Task: estimate the PET-MAD-S 1.6+D3(BJ) (machine-learned potential) result for Ga2TeS (P2/m, #10).
Answer: bulk modulus 31 GPa

Task: estimate the HSEsol+SOC result for the (100) Ir2PdSi2 surface (P4/mbm, #127) (d_slab = 7.0 Å).
Answer: electronic density of states near the Fermi level (within about 0.2 eV) 0.359 states/eV per atom

Task: estimate the HISS result for the (11-20) V2Ru3Ge2 surface (R3m, #160) (d_slab = 6.2 Å).
Answer: IP 4.7 eV

Task: estimate the HISS result for the (100) surface of K2TlPO4 (Imm2) (11.3 Å film).
Answer: IP 6.1 eV

Q: What does PBEsol+D3(BJ) give for a Se-for-O substitution (Se_{O}) (next to 1 Te) in gamma-tellurium dioxide (site fraction 1/16) (remark: doubtful: it includes the strain energy of another functional's geometry)?
A: The substitutional energy is 2.7 eV.

Task: estimate the hybrid DFT (HSE06) result for a thin film exposing the (10-10) face of triiron aluminide (Fe3Al) (~9 Å thick ({10-10} of the parent hexagonal lattice), outermost Fe replaced by Ni).
Answer: magnetization M 1.8 μB per atom

Q: What does r2SCAN+D3(BJ) give for Po substituting for Te in VTeSe4 (C2/m) (1 in 6)?
A: The cell length a is 12.24 Å, the lattice constant b is 3.663 Å, the lattice constant c is 6.677 Å, the mean dopant-site bond length (CN = 6) is 2.806 Å and the change in average atomic volume is 0.481 %.

Q: What does hybrid DFT (HSE06) give for Ag2S3 (Fdd2, #43)?
A: The calculated energy band gap is 2.0 eV.